Calculated properties

SrRh$_2$P$_2$ (strontium rhodium phosphide) (I4/mmm, no. 139) by LDA (remark: without LO-TO splitting) → highest optical phonon frequency at Γ 383 cm-1
L12 Fe$_3$Pt (Pm$\bar{3}$m, no. 221), biaxially strained by +3% in the (111) plane by r2SCAN (remark: without LO-TO splitting) → highest optical phonon frequency at Γ 284 cm-1
Ti2Co3Al (P4/mmm) by PET-OMat-S (machine-learned potential) (remark: without LO-TO splitting) → highest optical phonon frequency at Γ 363 cm-1
Hf-Mo-Ru compound Hf$_2$MoRu (P4/mmm, no. 123) by PET-OMAD-S (machine-learned potential) (remark: without LO-TO splitting) → highest optical phonon frequency at Γ 194 cm-1
MoSi2-type Ti$_2$Pd (I4/mmm, no. 139) by PBEsol (remark: without LO-TO splitting) → highest optical phonon frequency at Γ 319 cm-1
MnPt7 (Fm-3m) by r2SCAN (remark: not the ground state; without LO-TO splitting) → highest optical phonon frequency at Γ 202 cm-1
Cd2P2O7 (C2/m), on the lattice of Co2P2O7 by PBEsol (remark: without LO-TO splitting) → highest optical phonon frequency at Γ 1211 cm-1
SrLu$_2$Se$_4$ (strontium lutetium selenide) (Fd$\bar{3}$m, no. 227) by r2SCAN (remark: without LO-TO splitting) → highest optical phonon frequency at Γ 201 cm-1
Mo-Ru-Ni compound MoRu$_2$Ni$_2$ (I4mm, no. 107), sheared by +4.5% between the [001] and [110] axes by PBEsol (remark: without LO-TO splitting) → highest optical phonon frequency at Γ 264 cm-1
rhombohedral Ba₂AuN (R3m, No. 160) by PET-MAD-S 1.6 (machine-learned potential) (remark: without LO-TO splitting) → highest optical phonon frequency at Γ 328 cm-1
WMoSn (I4/mmm) by CHGNet 0.3.0 (machine-learned potential) (remark: doubtful: it relaxed to a cell whose proportions differ from the given one's by over 8%; without LO-TO splitting) → highest optical phonon frequency at Γ 180 cm-1
Cu-Zn compound CuZn$_6$ (Fm$\bar{3}$m, no. 225) by PET-MAD-S 1.6 (machine-learned potential) (remark: without LO-TO splitting) → highest optical phonon frequency at Γ 249 cm-1